## nickel zinc germanide Ni₈ZnGe₂ in Immm
r2SCAN results
formation enthalpy: -0.2 eV/atom

## Gd2Sc2Ga2O in I4/mmm
r2SCAN results
formation enthalpy: -1.4 eV/atom

## LaAgTeSe in R3̄m
r2SCAN+rVV10 results
formation enthalpy: -1.4 eV/atom

## MgIr in C2/m
r2SCAN results
formation enthalpy: -0.4 eV/atom

## Sr₃MgGa intermetallic in Cmcm
r2SCAN results
formation enthalpy: -0.2 eV/atom

## BaAu4In in C2/m
r2SCAN results
formation enthalpy: -0.5 eV/atom

## C₁₅H₁₄ClN₃O₅ in P1̄
r2SCAN+rVV10 results
formation enthalpy: -0.2 eV/atom

## K₂CuSi₄O₁₀ in P2₁/m
r2SCAN+U results
formation enthalpy: -2.7 eV/atom

## As₃Se₄ in C2/m
r2SCAN+rVV10 results
formation enthalpy: 0.0 eV/atom

## lanthanum rhodium phosphide La₂Rh₄P₃ in I4̄m2
r2SCAN results
formation enthalpy: -1.2 eV/atom

## Y₆Sb₂As₃Te in C2/m
r2SCAN+rVV10 results
formation enthalpy: -1.7 eV/atom

## Fr₂WOCl₅ in I4mm
r2SCAN+U+rVV10 results
formation enthalpy: -1.8 eV/atom

## Ca2GdO3 in P-3m1
r2SCAN results
formation enthalpy: -3.1 eV/atom

## BaSr3Au2 in C2/m
r2SCAN results
formation enthalpy: -0.5 eV/atom

## C12H16CaCl2N4O4 in C2/c
r2SCAN+rVV10 results
formation enthalpy: -0.5 eV/atom

## rubidium sodium lanthanum chloride RbNa₂LaCl₆ in R3
r2SCAN+rVV10 results
formation enthalpy: -2.4 eV/atom

## Eu₆PoO₁₂ in R3̄
r2SCAN results
formation enthalpy: -2.7 eV/atom

## zirconium gallium silicide ZrGaSi in Cmcm
r2SCAN results
formation enthalpy: -0.6 eV/atom

## U₆Co₁₂Ge₄C in Im3̄m
r2SCAN results
formation enthalpy: -0.3 eV/atom

## sodium nickel ruthenium oxide NaNi₂RuO₆ in R3
r2SCAN+U results
formation enthalpy: -1.2 eV/atom

## Sc₄BiPSe₂ in P2/m
r2SCAN results
formation enthalpy: -1.5 eV/atom

## MnIn₂IO₈ in Cmmm
r2SCAN results
formation enthalpy: -1.3 eV/atom

## C₂HAgN₄O₂ in P2₁/c
r2SCAN+rVV10 results
formation enthalpy: 0.0 eV/atom

## Cr₂CoNi₉ intermetallic in P4/mmm
r2SCAN results
formation enthalpy: 0.0 eV/atom